Ca4LuO(BO3)3 in Cm / DFT (r2SCAN) / elastic constant (C11): 189 GPa / elastic constant (C12): 74.8 GPa / elastic constant (C13): 85.1 GPa / elastic constant (C22): 194 GPa / elastic constant (C23): 72.7 GPa / elastic constant (C33): 170 GPa